Calculated properties

GeSi9 (I-4), (001) in-plane biaxial strain of -2.4% by LDA -> computed smallest direct gap 0.784 eV